First-principles data

With PBEsol, we obtain for TiHfN (Cmmm) (under biaxial strain of -1% in the (100) plane) a lattice parameter a of 6.993 Å, a b of 7.433 Å, a cell length c of 3.096 Å, a theoretical density of 9.922 g/cc, an average nearest-neighbor distance of 2.115 Å and a minimum first-shell distance around N of 2.083 Å.